ordered Hf0.5Zr0.5N [P4/nmm], +2% (001) biaxial strain, out-of-plane dimension fixed; SevenNet-0 (machine-learned potential); strain-induced change in total energy: 17.62 meV atom⁻¹; average in-plane stress (tensile positive): 11.20 GPa
cooperite (PtS), ε_biax = +1.5% in the (100) plane; GFN1-xTB (tight binding); strain-induced change in total energy: 3.768 meV atom⁻¹; average in-plane stress (tensile positive): 2.074 GPa
CoAl2O4 spinel, ε_biax = +3.6% in the (001) plane; rigid-ion Morse (force field); strain-induced change in total energy: 14.40 meV atom⁻¹; average in-plane stress (tensile positive): 6.540 GPa
GeSi2 [P-3m1], ε_biax = +3.6% in the (0001) plane; r2SCAN; strain-induced change in total energy: 34.02 meV atom⁻¹; average in-plane stress (tensile positive): 6.730 GPa
Sb2Te3, nanosheet, isotropic in-plane strain of +6%; PBEsol; strain-induced change in total energy: 47.49 meV atom⁻¹; avg. in-plane σ2D (tension > 0): 3.775 N/m
Be3ZnO3Se [Pm], [100] axis strained uniaxially by +0.75%; SevenNet-0+D3(BJ) (machine-learned potential); strain-induced change in total energy: 0.167 meV atom⁻¹; longitudinal stress in uniaxial tension (+) or compression (−): 0.651 GPa
Hg5Se4Te [I-4m2], -1% uniaxial strain along [001]; r2SCAN; strain-induced change in total energy: 0.200 meV atom⁻¹; longitudinal stress in uniaxial tension (+) or compression (−): -0.193 GPa
CdNi2O4 [Fd-3m], ε_biax = +0.75% in the (110) plane; SevenNet-0 (machine-learned potential); strain-induced change in total energy: -1.995 meV atom⁻¹; average in-plane stress (tensile positive): 0.631 GPa
brookite TiO2 [Pbca], ε_biax = +0.8% in the (010) plane; PBE; strain-induced change in total energy: 1.043 meV atom⁻¹; average in-plane stress (tensile positive): 2.082 GPa
GdPt2AgZn2 [Imm2], ε_biax = -2.4% in the (001) plane; PET-OMat-S (machine-learned potential); strain-induced change in total energy: 11.52 meV atom⁻¹; average in-plane stress (tensile positive): -4.617 GPa
rock-salt PbTe [Fm-3m], [111] axis strained uniaxially by -1.5%; GFN1-xTB (tight binding); strain-induced change in total energy: 0.870 meV atom⁻¹; longitudinal stress in uniaxial tension (+) or compression (−): -0.546 GPa
GeSi2O6 [C2], [100] axis strained uniaxially by -1.2%; PBE; strain-induced change in total energy: 0.511 meV atom⁻¹; longitudinal stress in uniaxial tension (+) or compression (−): -0.739 GPa
Pb7SSe3Te3 [Cm], [100]–[010] shear strain: +1.5%; PBEsol (remark: doubtful: the cell's symmetry or starting geometry may have kept it from a lower structure); strain-induced change in total energy: 0.317 meV atom⁻¹; shear component of the stress tensor: 0.227 GPa
Cu2CoSnS4 [Fmm2], +2% biaxial strain in the (001) plane; PET-OMat-S+D3(BJ) (machine-learned potential); strain-induced change in total energy: 3.583 meV atom⁻¹; average in-plane stress (tensile positive): 1.434 GPa
In3NPAs [Cm], +1.6% [001] uniaxial strain, lateral dimensions fixed; PBE; strain-induced change in total energy: 1.561 meV atom⁻¹; longitudinal stress in uniaxial tension (+) or compression (−): 1.430 GPa
Zr2SnPtSe8, sheet, -0.8% uniaxial strain along a shortest lattice vector; GFN1-xTB (tight binding); strain-induced change in total energy: 0.340 meV atom⁻¹; uniaxial stress (tension positive): -0.311 N/m
SnC2O6 [C2], +0.75% shear strain between [001] and [010]; CHGNet 0.3.0 (machine-learned potential); strain-induced change in total energy: 0.068 meV atom⁻¹; shear component of the stress tensor: 0.245 GPa
Sr2BiTaO6 [Amm2], [001]–[100] shear strain: +1.5%; PBEsol; strain-induced change in total energy: 0.091 meV atom⁻¹; shear component of the stress tensor: 0.118 GPa
Ga2Al3P2As3 [Cm], ε_biax = +3.6% in the (001) plane; GFN1-xTB (tight binding); strain-induced change in total energy: 16.21 meV atom⁻¹; average in-plane stress (tensile positive): 3.103 GPa
Li3Bi [P6_3/mmc], +2.4% [11-20] uniaxial strain, lateral dimensions fixed; LDA; strain-induced change in total energy: 2.387 meV atom⁻¹; longitudinal stress in uniaxial tension (+) or compression (−): 1.654 GPa
In2GaAlN4 [P3m1], [0001] axis strained uniaxially by -1.2%; PET-MAD-S 1.6+D3(BJ) (machine-learned potential); strain-induced change in total energy: 1.561 meV atom⁻¹; longitudinal stress in uniaxial tension (+) or compression (−): -3.237 GPa
KNaPt4Se3S3 [Cm], +1.6% biaxial strain in the (001) plane; PET-OMAD-S+D3(BJ) (machine-learned potential); strain-induced change in total energy: 3.021 meV atom⁻¹; average in-plane stress (tensile positive): 1.484 GPa
high quartz (SiO2), [11-20]–[1-100] shear strain: +4.5%; non-SCC DFTB (tight binding); strain-induced change in total energy: 4.572 meV atom⁻¹; shear component of the stress tensor: 2.511 GPa
Hf2Zr5N7 [C2/m], ε_biax = -1.2% in the (010) plane; PET-OMat-S (machine-learned potential); strain-induced change in total energy: 4.960 meV atom⁻¹; average in-plane stress (tensile positive): -5.578 GPa
HfTi2VO8 [Pmmm], [001] axis strained uniaxially by -1%; MACE-MPA-0 (machine-learned potential); strain-induced change in total energy: 1.271 meV atom⁻¹; longitudinal stress in uniaxial tension (+) or compression (−): -3.676 GPa
orthorhombic Sr2Si, +1.5% (010) biaxial strain, out-of-plane dimension fixed; PBE; strain-induced change in total energy: 2.239 meV atom⁻¹; average in-plane stress (tensile positive): 0.936 GPa
MgZn3O4 [Cm], +2.4% biaxial strain in the (100) plane; LDA (remark: doubtful: it includes the strain energy of another functional's geometry); strain-induced change in total energy: 15.56 meV atom⁻¹
ordered Sn0.5Ge0.5 [I-4m2], [110] axis strained uniaxially by +1.2%; GFN1-xTB (tight binding); strain-induced change in total energy: 0.998 meV atom⁻¹; longitudinal stress in uniaxial tension (+) or compression (−): 1.202 GPa
Cd2ZnS3 [I-4m2], -1.5% biaxial strain in the (001) plane; PBE; strain-induced change in total energy: 2.201 meV atom⁻¹; average in-plane stress (tensile positive): -0.917 GPa
TiSiO4 [Cmmm], +1.6% (001) biaxial strain, out-of-plane dimension fixed; SevenNet-0 (machine-learned potential); strain-induced change in total energy: 6.928 meV atom⁻¹; average in-plane stress (tensile positive): 7.104 GPa
Ga3TeS2, nanosheet, +3% in-plane uniaxial strain perpendicular to the shortest lattice vector; PET-OMAD-S (machine-learned potential); strain-induced change in total energy: 5.407 meV atom⁻¹; uniaxial stress (tension positive): 1.845 N/m
PtPdNi2Ge4 [Pm], +2% (001) biaxial strain, out-of-plane dimension fixed; PBEsol; strain-induced change in total energy: 11.80 meV atom⁻¹; average in-plane stress (tensile positive): 6.230 GPa